r²SCAN+rVV10 run on wurtzite ZnO with La on 12.5% of the cation sites and compensating vacancies on 6.25% of the cation sites, stress-free, one quasi-random Zn39La6O48 cell (remark: the cell is held, and may deform if free) finished: average Z*_Born(Zn) for directions perpendicular to c = 2.06 e, mean transverse (Born) effective charge Z*_T of Zn for displacement and polarization along c = 2.11 e, average Z*_Born(La) for directions perpendicular to c = 4.03 e, mean transverse (Born) effective charge Z*_T of La for displacement and polarization along c = 4.13 e, average Z*_Born(O) for directions perpendicular to c = -2.18 e, mean transverse (Born) effective charge Z*_T of O for displacement and polarization along c = -2.23 e
r²SCAN+rVV10 run on Be-doped wurtzite ZnO with Be on 8.33% of cation sites, (0001) film at -3% biaxial strain, one quasi-random Zn44Be4O48 cell finished: average Z*_Born(Zn) for directions perpendicular to c = 2.03 e, mean transverse (Born) effective charge Z*_T of Zn for displacement and polarization along c = 2.16 e, average Z*_Born(Be) for directions perpendicular to c = 1.93 e, mean transverse (Born) effective charge Z*_T of Be for displacement and polarization along c = 2.03 e, average Z*_Born(O) for directions perpendicular to c = -2.02 e, mean transverse (Born) effective charge Z*_T of O for displacement and polarization along c = -2.15 e
r²SCAN+rVV10 run on Zn-doped m-HfO₂ (P21/c), 9.38 cat% Zn, with 4.69% compensating O vacancies, stress-free, one quasi-random Hf29Zn3O61 cell finished: average Born effective charge of Zn = 2.44 e, average Born effective charge of Hf = 5.04 e, average Born effective charge of O = -2.52 e
r²SCAN+rVV10 run on Li and Al co-doped wurtzite ZnO (25% and 25% of cation sites, respectively), stress-free, one quasi-random Zn24Li12Al12O48 cell finished: average Z*_Born(Zn) for directions perpendicular to c = 1.98 e, mean transverse (Born) effective charge Z*_T of Zn for displacement and polarization along c = 2.06 e, average Z*_Born(Li) for directions perpendicular to c = 1.02 e, mean transverse (Born) effective charge Z*_T of Li for displacement and polarization along c = 1.04 e, average Z*_Born(Al) for directions perpendicular to c = 2.62 e, mean transverse (Born) effective charge Z*_T of Al for displacement and polarization along c = 2.71 e
r²SCAN+rVV10 run on Zn-doped polar orthorhombic ZrO₂ (Pca2₁) with Zn on 3.12% of cation sites and charge-compensating vacancies on 1.56% of O sites, stress-free, one quasi-random Zr31ZnO63 cell finished: average Born effective charge of Zn = 2.42 e, average Born effective charge of Zr = 5.35 e, average Born effective charge of O = -2.67 e
r²SCAN+rVV10 run on Be-doped wurtzite ZnO with Be on 50% of cation sites, stress-free, one quasi-random Zn24Be24O48 cell finished: average Z*_Born(Zn) for directions perpendicular to c = 1.98 e, mean transverse (Born) effective charge Z*_T of Zn for displacement and polarization along c = 2.08 e, average Z*_Born(Be) for directions perpendicular to c = 1.92 e, mean transverse (Born) effective charge Z*_T of Be for displacement and polarization along c = 1.94 e, average Z*_Born(O) for directions perpendicular to c = -1.95 e, mean transverse (Born) effective charge Z*_T of O for displacement and polarization along c = -2.01 e
r²SCAN+rVV10 run on Zn-doped m-Hf₀.₅Zr₀.₅O₂ (P21/c), 9.38 cat% Zn, with 4.69% compensating O vacancies, stress-free, one quasi-random Zr15Hf14Zn3O61 cell finished: average Born effective charge of Zn = 2.41 e, average Born effective charge of Hf = 5.08 e, average Born effective charge of Zr = 5.19 e, average Born effective charge of O = -2.56 e
r²SCAN+rVV10 run on wurtzite-structure ZnO with 4.17% cation-site occupancy by indium and 2.08% charge-compensating metal-site vacancies, stress-free, one quasi-random Zn45In2O48 cell finished: average Z*_Born(Zn) for directions perpendicular to c = 2.09 e, mean transverse (Born) effective charge Z*_T of Zn for displacement and polarization along c = 2.13 e, average Z*_Born(In) for directions perpendicular to c = 2.90 e, mean transverse (Born) effective charge Z*_T of In for displacement and polarization along c = 3.24 e, average Z*_Born(O) for directions perpendicular to c = -2.08 e, mean transverse (Born) effective charge Z*_T of O for displacement and polarization along c = -2.14 e